Relaxed structures from a DFT study of a Ga vacancy near the interface of SiO2 on the polar faces of Al0.25Ga0.75N

They can include metastable forms and reference structures, such as a clean host or a free molecule. Learned potentials proposed many of the starting structures, and made any amorphous part.

A periodic cell (Al20Ga58H6N75O73Si33, charge -2, net moment 1 μB), relaxed in r2SCAN:
265
Lattice="11.4786 0 0 -0.4415 11.4701 0 0.8757 -0.6175 24.9292" pbc="T T T"
N 8.537 7.19 0.514
N 2.35 8.854 0.453
N 4.678 11.09 0.582
N 9.463 4.173 0.679
N 6.291 4.914 0.74
N 3.348 5.735 0.725
N 0.213 6.462 0.717
N 5.464 7.963 0.695
N 1.094 3.413 0.845
N 10.812 9.584 0.848
N 1.942 0.441 0.866
N 10.437 1.146 0.921
N 7.287 1.928 0.854
N 4.193 2.714 0.936
N 7.846 10.363 0.856
Ga 4.147 9.33 1.24
Ga 3.806 0.871 1.329
Ga 8.086 5.416 1.272
Ga 1.977 7.051 1.291
Ga 10.354 7.733 1.26
Ga 7.273 8.546 1.327
Al 1.113 10.088 1.294
Ga 6.847 0.114 1.362
Ga 9.079 2.41 1.414
Ga 2.848 3.991 1.438
Ga 11.215 4.716 1.358
Al 5.075 6.196 1.388
Al 0.656 1.678 1.466
Ga 5.969 3.191 1.498
Al 9.552 10.875 1.458
N 8.117 5.473 3.242
N 10.363 7.748 3.226
N 4.189 9.257 3.224
N 1.186 10.009 3.197
N 6.854 0.116 3.296
N 3.806 0.883 3.284
N 0.709 1.673 3.319
N 9.06 2.432 3.346
N 11.255 4.718 3.289
N 5.086 6.246 3.278
N 2.056 7.044 3.259
N 7.243 8.511 3.26
N 9.536 10.819 3.318
N 5.989 3.234 3.398
N 2.887 4.03 3.358
Ga 2.03 0.351 3.896
Ga 9.481 4.239 3.942
Al 6.403 5.002 3.929
Al 3.343 5.779 3.932
Ga 0.256 6.507 3.908
Ga 8.603 7.248 3.911
Al 5.51 8.017 3.883
Al 2.468 8.792 3.904
Ga 10.877 9.529 3.898
Ga 7.748 10.305 3.927
Ga 4.657 11.053 3.943
Ga 10.413 1.151 3.952
Ga 7.291 1.903 3.973
Ga 4.202 2.686 3.957
Ga 1.115 3.462 3.968
N 2.035 0.361 5.821
N 6.431 5.002 5.806
N 3.33 5.796 5.823
N 8.641 7.275 5.848
N 5.53 8.057 5.777
N 2.518 8.774 5.809
N 10.902 9.541 5.834
N 10.427 1.144 5.869
N 7.288 1.87 5.887
N 4.205 2.693 5.873
N 1.095 3.475 5.885
N 9.556 4.256 5.871
N 0.312 6.481 5.866
N 7.736 10.342 5.86
N 4.703 11.044 5.888
Al 6.881 0.117 6.498
Ga 3.79 0.883 6.494
Ga 0.734 1.649 6.501
Ga 9.077 2.435 6.457
Ga 5.994 3.216 6.502
Ga 2.878 3.998 6.49
Al 11.299 4.733 6.492
Ga 8.182 5.492 6.533
Ga 5.119 6.273 6.518
Al 2.051 7.04 6.481
Ga 10.427 7.766 6.487
Ga 7.298 8.545 6.51
Al 4.254 9.281 6.481
Ga 1.196 10.057 6.523
Ga 9.543 10.806 6.47
N 9.085 2.434 8.344
N 6.913 0.129 8.369
N 3.762 0.953 8.405
N 0.787 1.605 8.426
N 5.96 3.256 8.422
N 2.906 3.971 8.414
N 11.321 4.714 8.369
N 2.083 7.05 8.376
N 10.436 7.783 8.413
N 7.306 8.521 8.45
N 4.342 9.244 8.357
N 9.577 10.794 8.386
N 8.15 5.469 8.468
N 5.188 6.261 8.481
N 1.249 10.118 8.476
Ga 10.422 1.159 8.922
Al 4.219 2.715 8.95
Ga 9.539 4.194 9.033
Ga 0.297 6.509 9.012
Ga 4.684 11.107 9.023
Al 2.091 0.398 9.144
Ga 7.312 1.924 9.077
Ga 1.141 3.409 9.096
Ga 3.393 5.739 9.068
Ga 8.67 7.262 9.105
Al 5.601 8.02 9.123
Ga 2.606 8.837 9.126
Ga 10.94 9.558 9.086
Ga 7.784 10.338 9.062
Al 6.431 4.96 9.15
N 10.384 1.219 10.785
N 4.176 2.772 10.776
N 4.403 11.066 10.824
N 7.396 2.082 10.92
N 9.595 4.159 10.932
N 0.378 6.531 10.936
N 3.343 5.748 11.034
N 8.758 7.202 11.022
N 5.656 8.023 11.044
N 11.029 9.564 11.02
N 8.102 10.121 10.956
N 2.019 0.44 11.114
N 1.087 3.313 11.063
N 6.41 4.961 11.101
N 2.693 8.752 11.102
Al 2.094 7.042 11.333
Ga 3.935 1.019 11.513
Al 9.075 2.412 11.498
Ga 5.943 3.035 11.535
Ga 9.758 10.918 11.514
Al 0.552 1.518 11.598
Ga 11.331 4.729 11.556
Ga 8.264 5.393 11.623
Ga 2.878 3.913 11.659
Ga 10.514 7.778 11.748
Ga 7.459 8.443 11.742
Al 4.714 9.544 11.689
Ga 1.352 10.039 11.727
Ga 5.107 6.252 11.789
O 5.855 10.164 12.91
O 11.162 0.397 13.031
O 5.043 1.897 13.017
O 9.267 2.19 13.211
H 2.902 3.85 13.182
O 11.383 5.132 13.328
H 10.606 7.865 13.269
O 8.661 5.238 13.379
O 1.53 9.653 13.517
O 4.913 6.152 13.64
O 7.776 8.636 13.553
O 8.755 -0.289 14.004
Si 9.874 0.921 13.967
Si 7.079 10.033 13.966
Si 10.04 5.226 14.192
Si 5.101 2.235 14.599
O 3.129 7.764 14.599
O 6.256 3.401 14.721
Si 2.496 9.265 14.718
O 3.73 10.326 14.748
Si 4.003 6.426 14.936
O 3.64 2.691 15.145
O 10.067 3.991 15.239
O 2.901 5.234 15.216
O 10.008 6.531 15.199
O 10.519 1.391 15.389
O 6.335 10.121 15.425
O 5.546 0.968 15.5
O 1.054 3.166 15.614
Si 4.916 10.844 15.719
Si 2.577 3.739 15.767
Si 10.957 2.87 15.935
O 7.61 5.579 15.858
Si 6.981 4.069 16.007
O 1.768 9.35 16.15
Si 8.811 6.643 16.251
O 4.873 6.604 16.356
O 8.444 8.222 16.5
O 7.998 2.997 16.667
O 10.725 9.627 16.676
O 5.775 4.255 17.087
O 4.446 10.528 17.238
Si 0.713 9.331 17.33
Si 9.254 9.368 17.311
O 2.795 3.773 17.357
O 10.493 2.924 17.516
O 8.349 10.702 17.517
Si 5.423 5.735 17.642
O 9.309 6.166 17.728
Si 8.928 2.907 17.996
O 0.771 7.881 18.08
O 1.127 10.505 18.395
O 6.759 6.215 18.495
Si 2.955 4.555 18.735
O 4.232 5.558 18.723
Si 8.201 -0.005 18.84
O 8.644 1.536 18.79
O 9.648 8.933 18.834
Si 4.629 10.987 18.769
Si 8.282 5.722 18.895
O 6.618 -0.12 18.967
O 4.223 0.881 19.028
O 8.466 4.108 19.005
O 1.653 5.479 19.01
Si 1.214 6.994 19.361
O 4.184 9.754 19.743
O 3.162 3.363 19.801
Si 1.434 -0.436 19.927
Si 3.417 1.801 20.101
O 2.488 7.714 20.051
O 1.946 1.082 20.174
Si 9.68 9.835 20.186
O 8.362 10.757 20.177
O 8.763 6.4 20.283
O 10.919 10.867 20.336
O 11.438 6.842 20.38
Si 3.097 9.052 20.723
O 1.88 10.106 20.908
Si 10.007 7.087 21.064
O 9.757 8.676 21.292
O 4.34 1.864 21.43
O 5.821 -0.257 22.062
O 3.623 8.641 22.209
Si 5.271 1.167 22.54
O 10.025 6.45 22.573
O 5.379 4.204 23.23
O 6.151 8.659 23.155
O 6.474 1.958 23.295
O 11.503 4.322 23.265
O 2.79 4.723 23.349
O 1.566 7.339 23.274
O 10.276 1.931 23.369
O 8.812 4.084 23.38
O 7.403 6.263 23.425
O 1.599 0.88 23.483
O 4.702 6.631 23.548
Ga 6.058 10.403 23.522
O 8.252 -0.552 23.553
O 8.728 8.342 23.635
Si 2.736 8.386 23.568
O 10.38 10.349 23.592
O 4.172 0.685 23.706
Ga 7.049 3.726 23.725
Ga 1.227 5.592 23.7
Si 8.951 6.757 23.732
O 2.07 9.88 23.693
Si 10.255 3.475 23.795
Ga 11.336 0.591 23.878
Si 4.24 5.093 23.861
Si 6.168 7.266 23.856
Si 2.774 -0.035 24.041
Si 8.911 9.877 24.018
H 1.999 2.79 24.75
H 8.137 1.277 24.758
H 11.633 9.05 24.756
H 5.146 2.128 24.851

A periodic cell (Al20Ga58H6N75O73Si33, charge -1), relaxed in r2SCAN:
265
Lattice="11.4786 0 0 -0.4415 11.4701 0 0.8757 -0.6175 24.9292" pbc="T T T"
N 2.316 8.83 0.433
N 8.505 7.164 0.497
N 4.635 11.053 0.596
N 9.414 4.142 0.687
N 6.252 4.877 0.743
N 3.305 5.702 0.725
N 0.17 6.439 0.709
N 5.433 7.916 0.695
N 1.897 0.405 0.844
N 1.043 3.379 0.846
N 10.77 9.555 0.843
N 7.797 10.313 0.847
N 10.384 1.116 0.93
N 7.239 1.888 0.868
N 4.146 2.678 0.943
Ga 4.105 9.286 1.231
Ga 3.755 0.834 1.327
Ga 11.166 4.688 1.347
Ga 8.041 5.392 1.267
Ga 1.933 7.024 1.274
Ga 10.304 7.705 1.252
Ga 7.231 8.503 1.326
Al 1.07 10.053 1.282
Ga 6.806 0.072 1.371
Ga 9.026 2.378 1.422
Ga 2.798 3.956 1.431
Al 5.032 6.157 1.387
Al 0.606 1.639 1.461
Ga 5.922 3.154 1.502
Al 9.497 10.84 1.452
N 8.049 5.44 3.249
N 10.285 7.713 3.227
N 4.122 9.213 3.228
N 1.113 9.972 3.199
N 6.79 0.074 3.312
N 3.739 0.839 3.286
N 0.638 1.628 3.321
N 11.184 4.678 3.286
N 5.022 6.207 3.284
N 1.987 7.003 3.256
N 7.174 8.475 3.269
N 9.455 10.78 3.319
N 8.99 2.389 3.359
N 5.925 3.192 3.409
N 2.821 3.984 3.357
Ga 1.963 0.315 3.893
Ga 9.406 4.197 3.939
Al 6.334 4.962 3.934
Al 3.277 5.735 3.917
Ga 0.177 6.47 3.888
Ga 8.524 7.213 3.923
Al 5.442 7.976 3.889
Al 2.396 8.75 3.893
Ga 10.793 9.495 3.892
Ga 7.675 10.263 3.95
Ga 4.589 11.009 3.94
Ga 10.338 1.104 3.957
Ga 7.223 1.86 3.989
Ga 4.136 2.641 3.955
Ga 1.044 3.42 3.957
N 1.952 0.325 5.827
N 6.343 4.96 5.819
N 3.25 5.742 5.813
N 5.442 8.017 5.797
N 2.42 8.725 5.811
N 10.78 9.507 5.84
N 10.331 1.085 5.886
N 7.203 1.823 5.913
N 4.126 2.635 5.878
N 1.007 3.429 5.881
N 9.456 4.202 5.876
N 0.2 6.437 5.853
N 8.531 7.24 5.877
N 7.634 10.301 5.901
N 4.616 10.996 5.894
Al 1.945 6.968 6.432
Al 6.776 0.078 6.53
Ga 3.715 0.828 6.503
Ga 0.63 1.605 6.493
Ga 8.994 2.383 6.48
Ga 5.907 3.173 6.51
Ga 2.799 3.941 6.47
Al 11.196 4.68 6.469
Ga 8.092 5.444 6.543
Ga 5.032 6.232 6.521
Ga 10.32 7.728 6.481
Al 4.16 9.242 6.475
Ga 1.075 10.018 6.476
Ga 9.427 10.764 6.521
Ga 7.193 8.513 6.559
N 11.199 4.649 8.346
N 1.947 6.939 8.323
N 6.765 0.105 8.416
N 3.682 0.878 8.433
N 0.664 1.559 8.425
N 9.004 2.367 8.378
N 5.861 3.219 8.435
N 2.827 3.9 8.399
N 10.301 7.75 8.42
N 4.204 9.202 8.368
N 1.088 10.075 8.429
N 8.053 5.422 8.489
N 5.086 6.228 8.503
N 7.163 8.506 8.543
N 9.413 10.742 8.478
Ga 2.411 8.738 8.935
Ga 10.323 1.099 9.006
Al 4.135 2.653 8.963
Ga 1.049 3.375 9.05
Ga 3.298 5.666 9.036
Ga 0.141 6.438 8.956
Al 1.979 0.353 9.073
Ga 7.219 1.908 9.104
Ga 9.434 4.132 9.058
Ga 8.539 7.218 9.122
Ga 10.805 9.514 9.096
Ga 4.575 11.029 9.116
Al 6.334 4.916 9.168
Al 5.439 7.988 9.17
Ga 7.597 10.341 9.165
N 4.108 2.688 10.805
N 10.337 1.117 10.909
N 7.342 2.103 10.928
N 0.178 6.458 10.878
N 2.375 8.612 10.858
N 1.964 0.384 10.999
N 1.027 3.304 10.992
N 9.507 4.091 10.965
N 3.225 5.683 11.017
N 4.35 10.91 10.974
N 6.314 4.934 11.119
N 8.59 7.177 11.052
N 10.901 9.528 11.079
Al 1.895 6.903 11.196
N 5.371 8.023 11.158
N 7.801 10.188 11.174
Ga 3.853 0.929 11.474
Ga 11.239 4.658 11.547
Al 0.585 1.547 11.57
Al 9.004 2.344 11.573
Ga 5.88 2.995 11.581
Al 3.965 9.287 11.601
Ga 1.25 10.031 11.579
Ga 9.595 10.828 11.556
Ga 2.792 3.852 11.656
Ga 8.176 5.332 11.657
Ga 10.37 7.706 11.75
Ga 7.234 8.366 11.732
Ga 4.982 6.171 11.81
O 7.029 10.959 12.218
O 5.14 1.969 13.083
O 2.526 9.713 13.113
O 11.752 1.018 13.213
H 2.789 3.825 13.178
O 9.287 2.109 13.285
O 11.397 5.147 13.295
H 10.552 7.842 13.265
O 8.686 5.288 13.396
O 7.573 8.774 13.512
O 4.937 6.071 13.655
Si 7.597 10.362 13.692
O 9.178 11.009 13.678
Si 10.322 1.098 13.96
Si 10.076 5.257 14.194
Si 5.173 2.408 14.637
O 3.373 7.838 14.718
Si 2.923 9.373 14.674
O 6.357 3.536 14.774
O 4.22 10.318 14.845
Si 4.129 6.429 14.994
O 6.78 10.849 14.991
O 3.696 2.872 15.093
O 10.115 4.017 15.232
O 10.094 6.567 15.198
O 2.914 5.369 15.279
O 10.627 1.466 15.511
Si 5.771 -0.373 15.711
O 5.541 1.209 15.66
O 1.121 3.303 15.681
Si 2.64 3.858 15.801
O 1.808 9.582 15.829
O 7.733 5.631 15.924
Si 11.044 2.977 16.005
Si 7.106 4.12 16.084
Si 8.932 6.699 16.292
O 5.042 6.595 16.369
O 8.578 8.293 16.508
O 8.117 3.032 16.732
O 10.844 9.711 16.651
O 5.93 4.288 17.197
Si 0.89 9.412 17.161
O 5.12 10.592 17.235
Si 9.393 9.428 17.34
O 2.958 3.839 17.367
O 10.61 3.087 17.578
O 8.455 10.739 17.595
Si 5.571 5.784 17.7
O 9.446 6.236 17.763
O 0.99 7.941 17.889
Si 9.053 2.992 18.063
O 1.382 10.534 18.246
O 6.895 6.312 18.53
Si 3.105 4.629 18.743
Si 5.377 -0.438 18.796
O 4.362 5.658 18.758
O 9.819 8.961 18.838
O 4.417 0.874 18.945
O 8.87 1.605 18.851
Si 8.41 5.807 18.933
Si 8.416 0.071 18.955
O 1.792 5.552 18.973
O 8.564 4.191 19.056
O 6.848 0.016 19.236
Si 1.341 7.083 19.249
O 4.418 9.744 19.666
Si 1.668 -0.37 19.77
O 3.376 3.421 19.774
O 2.582 7.844 19.945
O 2.095 1.178 19.955
Si 3.592 1.835 19.992
Si 9.921 9.866 20.188
O 11.178 10.872 20.216
O 8.886 6.503 20.307
O 11.553 6.923 20.268
O 8.635 10.823 20.251
Si 3.277 9.117 20.658
O 2.16 10.28 20.801
Si 10.167 7.141 21.066
O 9.999 8.734 21.318
O 4.433 1.835 21.368
O 5.777 -0.315 22.098
O 3.661 8.626 22.168
Si 5.272 1.137 22.543
O 10.112 6.468 22.57
O 5.352 4.154 23.243
O 1.584 7.309 23.225
O 6.147 8.624 23.174
O 6.479 1.915 23.307
O 11.487 4.282 23.285
O 2.763 4.694 23.345
O 10.222 1.908 23.375
O 8.793 4.09 23.377
O 7.41 6.241 23.401
O 1.55 0.857 23.48
O 4.694 6.589 23.536
Si 2.741 8.371 23.512
O 8.219 -0.576 23.561
O 8.735 8.318 23.578
O 2.076 9.866 23.63
O 10.35 10.333 23.61
Ga 6.031 10.363 23.551
O 4.12 0.716 23.681
Ga 7.031 3.691 23.724
Ga 1.204 5.574 23.688
Si 8.965 6.734 23.692
Si 10.223 3.452 23.8
Ga 11.29 0.576 23.886
Si 4.215 5.058 23.857
Si 6.161 7.222 23.85
Si 2.742 -0.05 24.012
Si 8.878 9.846 24.007
H 8.085 1.235 24.771
H 1.948 2.753 24.75
H 11.585 9.026 24.751
H 5.095 2.093 24.857

A periodic cell (Al20Ga58H6N75O73Si33, charge -1), relaxed in r2SCAN:
265
Lattice="11.4786 0 0 -0.4415 11.4701 0 0.8757 -0.6175 24.9292" pbc="T T T"
N 2.346 8.822 0.445
N 8.52 7.156 0.515
N 4.658 11.053 0.6
N 9.443 4.14 0.688
N 6.272 4.873 0.746
N 3.329 5.697 0.736
N 0.197 6.434 0.715
N 5.448 7.915 0.709
N 1.929 0.407 0.844
N 1.071 3.377 0.85
N 10.798 9.55 0.848
N 10.414 1.111 0.929
N 7.266 1.889 0.867
N 4.17 2.672 0.937
N 7.822 10.318 0.867
Ga 4.129 9.288 1.242
Ga 3.782 0.832 1.336
Ga 8.064 5.381 1.273
Ga 1.96 7.022 1.286
Ga 10.332 7.699 1.256
Ga 7.251 8.503 1.335
Al 1.102 10.052 1.28
Ga 6.827 0.075 1.374
Ga 9.057 2.375 1.418
Ga 2.826 3.95 1.439
Ga 11.195 4.685 1.354
Al 5.056 6.153 1.397
Al 0.637 1.637 1.461
Ga 5.943 3.151 1.502
Al 9.53 10.838 1.457
N 10.326 7.708 3.23
N 4.158 9.214 3.237
N 1.155 9.97 3.201
N 6.82 0.075 3.314
N 3.773 0.84 3.294
N 0.677 1.628 3.322
N 11.222 4.676 3.293
N 8.084 5.432 3.252
N 5.056 6.205 3.294
N 2.023 7.003 3.269
N 7.209 8.47 3.277
N 9.499 10.779 3.324
N 9.028 2.39 3.355
N 5.953 3.191 3.408
N 2.856 3.982 3.367
Ga 1.998 0.313 3.901
Ga 9.446 4.195 3.945
Al 6.37 4.958 3.937
Al 3.31 5.733 3.929
Ga 0.218 6.465 3.901
Ga 8.567 7.205 3.917
Al 5.474 7.976 3.896
Al 2.436 8.75 3.907
Ga 10.84 9.489 3.891
Ga 7.713 10.265 3.937
Ga 4.619 11.007 3.947
Ga 10.378 1.108 3.954
Ga 7.258 1.865 3.978
Ga 4.169 2.639 3.967
Ga 1.08 3.418 3.967
N 1.995 0.322 5.837
N 6.389 4.955 5.823
N 3.289 5.742 5.828
N 5.482 8.017 5.806
N 2.474 8.727 5.831
N 10.842 9.498 5.838
N 10.379 1.094 5.881
N 7.245 1.832 5.896
N 4.163 2.634 5.893
N 1.05 3.427 5.893
N 9.507 4.203 5.883
N 0.256 6.432 5.87
N 8.589 7.228 5.866
N 7.681 10.305 5.884
N 4.65 10.993 5.9
Al 6.815 0.089 6.499
Ga 3.754 0.826 6.521
Ga 0.68 1.604 6.506
Ga 9.032 2.384 6.476
Ga 5.95 3.169 6.516
Ga 2.835 3.942 6.488
Al 11.245 4.679 6.491
Ga 8.141 5.439 6.547
Ga 5.076 6.224 6.517
Al 1.996 6.977 6.457
Ga 10.375 7.721 6.485
Ga 7.254 8.503 6.516
Al 4.21 9.244 6.507
Ga 1.132 10.017 6.498
Ga 9.488 10.763 6.482
N 6.812 0.122 8.365
N 0.721 1.552 8.439
N 9.036 2.368 8.371
N 5.902 3.213 8.44
N 2.858 3.912 8.421
N 11.253 4.65 8.376
N 2.01 6.967 8.357
N 10.368 7.739 8.423
N 4.278 9.206 8.427
N 9.494 10.739 8.423
N 3.727 0.879 8.455
N 8.106 5.415 8.496
N 5.14 6.219 8.494
N 7.255 8.488 8.484
N 1.16 10.075 8.457
Ga 10.359 1.095 8.972
Al 4.171 2.66 8.968
Ga 0.212 6.443 8.988
Ga 2.471 8.754 9.005
Ga 7.68 10.329 9.022
Al 2.031 0.351 9.126
Ga 7.262 1.893 9.122
Ga 1.088 3.36 9.087
Ga 9.482 4.118 9.072
Ga 3.346 5.679 9.054
Ga 8.608 7.214 9.116
Al 5.566 7.961 9.124
Ga 10.861 9.514 9.089
Ga 4.659 11.079 9.131
Al 6.381 4.907 9.16
N 10.347 1.125 10.847
N 4.124 2.706 10.8
O 7.34 10.795 10.801
N 0.27 6.474 10.915
N 7.347 2.132 10.951
N 9.55 4.064 10.986
N 3.283 5.703 11.028
N 8.666 7.164 11.044
N 2.513 8.657 10.994
N 10.961 9.516 11.03
N 4.43 10.975 11.015
N 2.002 0.386 11.072
N 1.044 3.273 11.053
N 6.349 4.94 11.108
N 5.568 7.996 11.102
Al 1.98 6.939 11.29
Al 4.237 9.26 11.341
Ga 3.891 0.964 11.557
Al 0.559 1.489 11.591
Al 9.019 2.297 11.585
Ga 5.885 3.023 11.569
Ga 11.275 4.667 11.566
Ga 8.212 5.311 11.627
Ga 2.823 3.863 11.66
Ga 10.438 7.725 11.746
Ga 1.261 10.027 11.709
Ga 9.784 10.872 11.657
Ga 5.042 6.176 11.808
Ga 7.377 8.281 11.896
N 7.981 10.186 11.953
O 11.426 0.511 13.074
O 5.041 1.952 13.065
H 2.817 3.882 13.181
O 9.225 1.908 13.291
O 11.371 5.172 13.31
H 10.497 7.883 13.267
O 8.647 5.299 13.379
O 1.595 9.662 13.471
O 4.963 6.117 13.648
O 7.509 8.537 13.747
Si 7.601 10.148 13.81
Si 10.168 0.892 14.091
Si 10.031 5.271 14.184
O 8.938 10.927 14.359
O 3.363 7.943 14.487
Si 5.085 2.419 14.617
O 6.29 3.529 14.709
Si 2.596 9.368 14.675
O 3.76 10.516 14.657
O 6.351 10.68 14.689
Si 4.086 6.545 14.927
O 3.634 2.948 15.088
O 10.025 3.986 15.167
O 2.874 5.474 15.209
O 10.048 6.561 15.204
O 10.762 1.49 15.467
Si 5.01 11.062 15.533
O 5.434 1.198 15.615
O 1.064 3.439 15.637
Si 2.589 3.975 15.763
O 7.652 5.671 15.866
Si 11.011 3.023 15.968
Si 7.012 4.167 16.014
O 1.889 9.357 16.117
O 4.938 6.717 16.347
Si 8.859 6.718 16.266
O 8.526 8.308 16.497
O 10.841 9.648 16.645
O 8.012 3.081 16.677
O 5.805 4.366 17.089
O 4.846 10.514 17.061
O 2.862 3.959 17.332
Si 0.82 9.308 17.301
Si 9.369 9.44 17.302
O 10.513 3.103 17.527
O 8.45 10.77 17.499
Si 5.473 5.852 17.645
O 9.356 6.237 17.738
Si 8.948 3.013 18.004
O 0.85 7.838 18.014
O 1.247 10.458 18.379
O 6.81 6.335 18.483
Si 4.796 10.962 18.639
O 4.291 5.695 18.736
Si 8.321 0.064 18.839
O 8.719 1.616 18.766
Si 3.059 4.636 18.757
O 9.77 9.012 18.824
O 4.327 0.83 18.863
Si 8.315 5.813 18.904
O 6.745 -0.102 19.001
O 8.462 4.196 19.017
O 1.737 5.495 19.131
Si 1.263 7.024 19.364
O 4.302 9.718 19.591
O 3.378 3.37 19.701
Si 1.58 -0.394 19.879
O 2.053 1.15 20.003
Si 3.562 1.787 19.955
O 2.501 7.82 20.019
Si 9.812 9.894 20.191
O 8.528 10.862 20.168
O 8.79 6.489 20.289
O 11.466 6.9 20.362
O 11.089 10.874 20.354
Si 3.224 9.109 20.667
O 2.111 10.267 20.883
Si 10.048 7.141 21.075
O 4.45 1.789 21.306
O 9.821 8.733 21.3
O 5.809 -0.329 22.078
O 3.68 8.63 22.164
Si 5.287 1.123 22.504
O 10.044 6.462 22.568
O 5.365 4.156 23.247
O 1.614 7.3 23.234
O 6.144 8.621 23.188
O 6.485 1.914 23.27
O 11.488 4.303 23.278
O 10.256 1.906 23.377
O 8.803 4.073 23.387
O 2.777 4.674 23.361
O 7.397 6.228 23.424
O 1.571 0.839 23.475
Si 2.776 8.359 23.518
Ga 6.046 10.364 23.549
O 8.236 -0.58 23.572
O 4.689 6.59 23.55
O 8.716 8.31 23.628
O 10.363 10.316 23.616
O 4.141 0.708 23.653
Ga 7.041 3.68 23.72
Ga 1.225 5.57 23.692
Si 8.946 6.725 23.723
O 2.105 9.85 23.657
Si 10.242 3.451 23.801
Ga 11.313 0.562 23.883
Si 4.226 5.051 23.869
Si 6.159 7.221 23.867
Si 2.77 -0.059 24.009
Si 8.892 9.841 24.026
H 8.114 1.233 24.771
H 5.111 2.081 24.849
H 1.98 2.755 24.754
H 11.614 9.018 24.756
